DFT results

| compound | symmetry | functional | energy of the chalcopyrite polymorph relative to this structure [meV/atom] |
|---|---|---|---|
| delafossite copper gallium oxide | R-3m | r²SCAN | 177 |